Crystal & Symmetry & Functional & Volume per atom [A^3/atom] \\
\hline
ScAu2 & I4/mmm & PET-OMAD-S (machine-learned potential) & 18 \\